Crystal	Symmetry	System	Theory	Remark	Enthalpy of formation [eV atom⁻¹]	experimental value
cesium lithium rhodium fluoride Cs2LiRhF6	Fm-3m, cubic	-	AM05	doubtful: it includes the strain energy of another functional's geometry	-2.54	-
NaCl-type HgO	-	starting from the halite prototype	PBEsol	-	-0.27	HgO (Pnma): formation enthalpy = -90.8 kJ/mol (298 K)
Y-Zn-Al compound YZn3Al2	Cmmm, orthorhombic	-	PET-OMat-S (machine-learned potential)	-	-0.28	-
Ga2SbAs	Ima2, orthorhombic	-	PBEsol	doubtful: a label or description may not fit the structure that was computed	-0.11	-
Rb2PbSe2O8	R-3m, rhombohedral	-	OFR2	-	-1.23	-
tin beryllium cadmium selenide Sn2BeCd3Se6	P3m1, trigonal	-	PET-MAD-S 1.6 (machine-learned potential)	-	-0.51	-
Ir-Pt compound Ir7Pt	Fmm2, orthorhombic	-	PET-OMat-S (machine-learned potential)	-	0.11	-
Hf-Fe-In compound Hf3Fe4In	R-3m, rhombohedral	-	PBEsol	-	-0.26	-
TiAlO3	R3m	-	SevenNet-0+D3(BJ) (machine-learned potential)	-	-2.58	-
potassium lithium scandium bromide K2LiScBr6	P4/mbm, tetragonal	-	LDA	-	-1.96	-
Fe-Pt-Mn compound Fe4Pt3Mn	Pmmm, orthorhombic	-	PET-OMat-S (machine-learned potential)	-	-0.14	-
InAl3N3As	P3m1, trigonal	-	SCAN+rVV10	-	-0.73	-
Ni-In-Sn compound Ni3In2Sn3	R-3m, rhombohedral	-	HSE06	-	0.23	-
Nb-Ru-Al compound NbRu2Al	P4/mmm, tetragonal	-	MACE-MPA-0 (machine-learned potential)	-	-0.57	-
LuBiH2O2S2	Pm, monoclinic	-	BLYP	doubtful: it includes the strain energy of another functional's geometry	-1.40	-
LaSeI	Pnma, orthorhombic	-	MACE-MPA-0 (machine-learned potential)	-	-1.84	-
Ta4AlW5	P4/mmm	-	r2SCAN+rVV10	-	-0.03	-
Pb2SnSiSb4	I-4, tetragonal	-	WC	doubtful: it includes the strain energy of another functional's geometry	0.14	-
Cr3HfCN3	P4/mmm, tetragonal	-	HSE06	-	-0.73	-
Ba-Ag-In-Ga compound Ba2Ag4In3Ga	P-4m2, tetragonal	-	PBEsol	-	-0.29	-
Pb2SSe	Pmn21, orthorhombic	-	LDA	doubtful: it includes the strain energy of another functional's geometry	-0.54	-
niobium tin platinum sulfide NbSn2PtS8	P2/m, monoclinic	-	vdW-DF2	doubtful: it includes the strain energy of another functional's geometry	-0.61	-
CaMg6La	P-6m2	-	MACE-MPA-0 (machine-learned potential)	-	-0.07	-
TaVS2Se2	R3m, rhombohedral	-	rMS-RPBEl	doubtful: it includes the strain energy of another functional's geometry	-0.75	-
titanium telluride Ti5Te4	I4/m, tetragonal	-	PBEsol	-	-0.75	-
Zr2Co2Au	Immm	-	r2SCAN	doubtful: the cells may be in different spin or electronic states, so their differences needn't come from the stated change	-0.35	-
cesium tantalum chloride CsTaCl3	P63/mmc, hexagonal	-	PBEsol	-	-1.33	-
cobalt tin oxide Co6SnO8	I4/mmm, tetragonal	-	PBE+U	-	-1.28	-
In2PAs	P4/mmm, tetragonal	-	RPA@r2SCAN	-	-0.06	-
Nb-W-Mo compound Nb3W2Mo2	R-3m, rhombohedral	-	PET-OMat-S (machine-learned potential)	-	-0.07	-
Rh-Pt-Ag compound RhPt5Ag4	P4/mmm, tetragonal	-	r2SCAN	-	0.01	-
aluminum gallium tantalum oxide AlGaTa2O8	Cm, monoclinic	-	LDA	doubtful: it includes the strain energy of another functional's geometry	-3.12	-